Computed values

| crystal | space group | method | computed band gap [eV] |
|---|---|---|---|
| MgMo2O4 | Fd-3m | r2SCAN | 1.44 |